Ta2NbNi2RuB4 (space group Pmm2, #25), (011) surface, non-spin-polarized / PBEsol / E_surf 3.33 J/m²
MgSi(BO3)2 (space group R-3), (10-14) surface / r2SCAN / E_surf 0.96 J/m²
MgCd2ZnSb4 (space group P21), (100) surface / r2SCAN / E_surf 0.42 J/m²
Ba2ZrNbO6 (barium zirconium niobium oxide) (space group Fm-3m, #225), (100) surface / r2SCAN / E_surf 1.20 J/m²
KTlBaZn2Si2Te8 (space group P222, #16), (210) surface / r2SCAN (remark: perhaps lowered by a distortion) / E_surf 0.28 J/m²
intermetallic Mg2Pb (space group P4_2/mnm, #136), (301) surface / r2SCAN (remark: perhaps lowered by a distortion) / E_surf 0.39 J/m²
GaSI7 (space group Pc), (010) surface / r2SCAN / E_surf 0.07 J/m²
ScO (scandium oxide) (space group Pmmn, #59), (021) surface / r2SCAN / E_surf 1.33 J/m²
SOF2 (space group Cm, #8), (110) surface / r2SCAN+rVV10 (remark: perhaps lowered by a distortion) / E_surf 0.12 J/m²
chalcopyrite CdSnAs2, (001) surface / r2SCAN+rVV10 / E_surf 0.75 J/m²
intermetallic TaWReBe (space group F-43m, #216), (311) surface / r2SCAN (remark: perhaps lowered by a distortion) / E_surf 2.08 J/m²
ScAsS (space group Pnma, #62), (001) surface / r2SCAN / E_surf 0.48 J/m²
intermetallic MnRhSn (space group P6_3/mmc, #194), (11-20) surface / r2SCAN / E_surf 1.28 J/m²
TlSbP2S6 (space group P2_1, #4), (10-1) surface / r2SCAN / E_surf 0.09 J/m²
Na4AgAlTe4 (sodium silver aluminum telluride) (space group Pbca, #61), (111) surface / r2SCAN+rVV10 / E_surf 0.31 J/m²
intermetallic Y2Re3Ru (space group P6_3/mmc, #194), (0001) surface / r2SCAN / E_surf 2.04 J/m²
BiScTe3 (bismuth scandium telluride) (space group Pnma, #62), (001) surface / r2SCAN+rVV10 / E_surf 0.20 J/m²
NaAgIn2Se4 (sodium silver indium selenide) (space group P2/c, #13), (111) surface / r2SCAN+rVV10 / E_surf 0.49 J/m²
ScZr2N3 (scandium zirconium nitride) (space group P4/nmm, #129), (001) surface / r2SCAN / E_surf 1.49 J/m²
La6BiSe7 (lanthanum bismuth selenide) (space group R3, #146), (10-10) surface / r2SCAN / E_surf 0.61 J/m²
NbP2 (niobium phosphide) (space group Cmc2_1, #36), (041) surface / r2SCAN / E_surf 1.47 J/m²
intermetallic TaPdPt2 (space group I4/mmm, #139), (001) surface / r2SCAN / E_surf 2.18 J/m²
intermetallic PtGa (space group P6_3/mmc, #194), (21-30) surface / r2SCAN / E_surf 1.24 J/m²
BaHfTe3 (barium hafnium telluride) (space group Pnma, #62), (100) surface / r2SCAN (remark: perhaps lowered by a distortion) / E_surf 0.42 J/m²
intermetallic TiNb2Cu (space group P4/nmm, #129), (110) surface / r2SCAN / E_surf 2.04 J/m²
γ-WO3, (010) surface / r2SCAN+U / E_surf 1.12 J/m²
YIn11N12 (yttrium indium nitride) (space group P3m1, #156), (10-11) surface / r2SCAN+rVV10 / E_surf 1.67 J/m²
ZnAuPS4 (space group I-4), (112) surface / r2SCAN+rVV10 / E_surf 0.46 J/m²
MnFeCoNiB4 (space group Pmm2, #25), (111) surface / r2SCAN / E_surf 1.99 J/m²
CsCdBr2Cl (space group P4/mmm, #123), (201) surface / r2SCAN / E_surf 0.20 J/m²
Cs2TeSe2 (space group Cmc2_1, #36), (111) surface / r2SCAN+rVV10 / E_surf 0.27 J/m²
Fe2RuTe3Se3 (space group Pmn2_1, #31), (021) surface, non-spin-polarized / r2SCAN+rVV10 (remark: may be polar) / E_surf 1.20 J/m²